RPBE run on CF adsorbed on bare Ir(111), coverage 0.98 per nm², intact finished: shortest bond from adsorbate C to surface Ir = 2.02 Å
rev-vdW-DF2 run on CO(ads) on IrAl(110) with Al/Ir termination finished: shortest bond from adsorbate C to surface Ir = 1.86 Å, C-O bond length within the adsorbate = 1.16 Å